formula	symmetry	functional	V/N [Å3/atom]
cubic K2BiNbO6	P23	r2SCAN	16.1